Crystal & System & Method & Remark & Reaction threshold energy from thermochemistry at 0 K [eV] \\
\hline
the gas-phase dissociative electron attachment e⁻ + FeBr2(CO)2 → FeBr(CO)2⁻ + Br & - & B2GP-PLYP-D3(BJ)//ωB97X-D3(BJ) & not checked against measurements & 0.79 \\
gas-phase dissociative ionization e⁻ + PO(OMe)2 → P(OMe)2 + O⁺ + 2 e⁻ & - & ωB97M-V//ωB97X-D3(BJ) & not checked against measurements & 19.11 \\
gas-phase dissociative electron attachment e⁻ + HNEtMe → CH3NHCHCH3⁻ + H & parent molecule: ethylmethylamine & CCSD(T)//ωB97X-D3(BJ) & not checked against measurements & 4.24 \\
gas-phase ion-pair formation e⁻ + Si(OH)3(OEt) → Si(OH)3⁻ + OEt⁺ (rearranged) + e⁻ & - & B2GP-PLYP-D3(BJ)//ωB97X-D3(BJ) & not checked against measurements & 10.33 \\
gas-phase DEA channel AlCl₃(CO) + e⁻ → AlCl₂(CO)⁻ (as loosely bound fragments) + Cl & - & PBE0-D3(BJ)//ωB97X-D3(BJ) & not checked against measurements & 3.03 \\
gas-phase dissociative ionization e⁻ + (SiMe2OMe)2O → CH3OSi(CH3)OSi(CH3)2OCH3 + CH3⁺ + 2 e⁻ & parent molecule: 1,3-dimethoxytetramethyldisiloxane & B2GP-PLYP-D3(BJ)//ωB97X-D3(BJ) & not checked against measurements & 13.75 \\
the gas-phase dissociative electron attachment e⁻ + GeHFCl2 → GeFCl2 + H⁻ & - & ωB97M-V//ωB97X-D3(BJ) & not checked against measurements & 2.61 \\
dissociative electron capture by gaseous CHF=CF to yield C₂HF and F⁻ & parent molecule: 1,2-difluorovinyl radical & r2SCAN-D4//ωB97X-D3(BJ) & not checked against measurements & -0.57 \\